First-principles data

With PET-OMat-S+D3(BJ) (machine-learned potential), we obtain for a 2D form of CdI2-type hafnium diselenide (1 layer) an E$_f$ of -1.24 eV atom⁻¹.